r²SCAN+rVV10 predicts that initially unpassivated aluminum (111) surface with oxygen adsorbed to an areal density of 3.6 atoms/nm² (in-plane supercell area: 0.83 nm2) (remark: from a provisional projection) has an avg. ICOHP (Al–Al back bonds, intact), before modification, surface Al binding 1 added O of -1.97 eV and an average back-bond ICOHP to Al after surface modification (unbroken bonds, surface Al with 1 added O) of -1.74 eV.

r²SCAN+rVV10 predicts that the (0001) surface of α-Al2O3 with 10.2 HBr per nm² adsorbed on the clean surface (in-plane supercell area: 1.37 nm2) (remark: a rebuilt layer, which a real surface needn't reach; from a provisional projection) has a pre-modification mean ICOHP of the back bonds to Al that survive, at surface O that becomes bonded to 1 added H of -5.27 eV and a mean ICOHP of the intact O–Al back bonds after modification, for surface O bonded to 1 added H of -4.26 eV.